Computed values

BaPt (space group P63/mmc) | r²SCAN | percent change in lattice parameter a per 1% change in volume 0.40 | percent change in lattice parameter c per 1% change in volume 0.20
AlAu2 (space group Pnma) | r²SCAN | percent change in lattice parameter a per 1% change in volume 0.32 | relative change in lattice constant b (%) for a volume expansion of 1% 0.45 | percent change in lattice parameter c per 1% change in volume 0.23
PrOs2B2 (space group Fddd) | r²SCAN | percent change in lattice parameter a per 1% change in volume 0.25 | relative change in lattice constant b (%) for a volume expansion of 1% 0.31 | percent change in lattice parameter c per 1% change in volume 0.43
N3ScTi2 (space group Immm) | r²SCAN | percent change in lattice parameter a per 1% change in volume 0.33 | relative change in lattice constant b (%) for a volume expansion of 1% 0.34 | percent change in lattice parameter c per 1% change in volume 0.34